DFT results

## indium selenochloride (InSeCl) in P3m1
r2SCAN+rVV10 results
calculated energy band gap: 2.23 eV

## Na4In2H in Cmmm
r2SCAN+rVV10 results
largest site-resolved magnetic moment: 0.08 μ_B
spontaneous magnetization: 0.00 T
spin polarization ratio at the Fermi energy (absolute value): 0.0 %
energetic preference for ferromagnetism over the lowest-lying alternative ordering: -16 meV per magnetic atom

## brannerite-type cadmium metavanadate in C2/m
r2SCAN results
net magnetic moment μ: 0.00 μB/atom

## LiYSe2 in P3m1
r2SCAN+rVV10 results
shear modulus: 12.9 GPa
Young's modulus of elasticity: 35.1 GPa

## Li2CuGe in F-43m
r2SCAN results
mass per unit volume: 4.83 g cm⁻³
decomposition energy (negative if stable): -24 meV atom⁻¹
atomisation energy per atom: 3.06 eV/atom
Fermi-level density of states: 0.25 per eV per atom

## ZnBr3Cl in C2/c
r2SCAN+rVV10 results
mass per unit volume: 3.65 g cm⁻³
decomposition energy (negative if stable): 31 meV atom⁻¹
atomisation energy per atom: 2.17 eV/atom

## Y2(CO3)2(SO4) in P21212
G0W0 with spin-orbit coupling results
calculated energy band gap: 8.93 eV

## Cs2SiOTe2 in P21/m
r2SCAN results
volume per atom: 39.0 Å3/atom

## ZrSiSe in P4/nmm
rev-vdW-DF2 results
net magnetic moment μ: 0.00 μB/atom

## Ag2HgI4 in P-42m
r2SCAN results
optical dielectric constant calculated with r2SCAN: 5.20

## MgBC in P63/mmc
PBEsol results
mass per unit volume: 3.00 g cm⁻³
Fermi-level density of states: 0.17 per eV per atom

## K6ZrTi2O9 in Cm
r2SCAN results
mass per unit volume: 3.16 g cm⁻³
decomposition energy (negative if stable): 9 meV atom⁻¹
atomisation energy per atom: 5.20 eV/atom